H1 Ni2 O6 Te1 in #1 | r2SCAN+U | electron m* at 3° relative to the c axis 4.2 m_0 | electron effective mass along a direction 4° from [100] 5.4 m_0 | effective mass of electrons (3° from the normal to the a–c plane) 46 m_0
F4 In1 Tl1 in #15 | r2SCAN | effective electron mass at 6° to the a* axis 0.53 m_0 | electron m* at 6° relative to the c axis 0.60 m_0 | electron m* (∥ b) 0.61 m_0
scheelite-type lead(II) molybdate | r2SCAN | me* in the ab plane 0.80 m_0 | c-axis electron effective mass 18 m_0
B1 Cs1 S2 in #167 | r2SCAN+rVV10 | me* in the ab plane 2.5 m_0 | c-axis electron effective mass 2.7 m_0
Cu2 Hf1 Se1 Te2 in #12 | r2SCAN | electron m* (∥ b) 0.26 m_0 | electron effective mass along an axis tilted 8 degrees from [101] 1.3 m_0 | electron m* at 21° relative to the c axis 3.4 m_0
F1 H1 Na2 in #166 | r2SCAN | me* in the ab plane 0.68 m_0 | c-axis electron effective mass 0.40 m_0
As1 K2 P2 in #69 | r2SCAN+rVV10 | a-axis electron effective mass 0.54 m_0 | c-axis electron effective mass 1.1 m_0 | electron m* (∥ b) 2.9 m_0
Ga3O3N in P-6 | r2SCAN | me* in the ab plane 0.27 m_0 | c-axis electron effective mass 0.25 m_0
Cs3 O6 Rb1 Se2 in #164 | r2SCAN+rVV10 | me* in the ab plane 2.5 m_0 | c-axis electron effective mass 3.2 m_0
C18H28N4O8 in #2 | r2SCAN+rVV10 | electron m* at 13° relative to the c axis 3.2 m_0 | electron effective mass along an axis tilted 23 degrees from [1−10] 5.2 m_0 | electron effective mass along an axis tilted 18 degrees from [110] 10 m_0
C7H11N3O in #11 | r2SCAN+rVV10 | electron m* at 7° relative to the c axis 2.4 m_0 | electron m* (∥ b) 3.9 m_0 | effective electron mass at 7° to the a* axis 13 m_0
In2HfTeO8 in Cmmm | r2SCAN | c-axis electron effective mass 0.30 m_0 | a-axis electron effective mass 0.34 m_0 | electron m* (∥ b) 0.44 m_0